Computed values

* 2H-MoS₂ (P63/mmc) containing 2.3×10²¹ cm⁻³ substitutional Zr_Mo defects (12.5% of Mo sites), bulk layered material, ordered neutral dopants, lattice constants fixed at pristine r2SCAN+rVV10 values, SOC neglected: HSE06 on r2SCAN+rVV10 geometries (remark: not checked against measurements; its carriers are neither clearly free nor bound) host-core-aligned shift of the conduction band minimum (CBM) with doping 0.120 eV, CBM spectral weight 88 %, Zr character of the CBM 1.0 %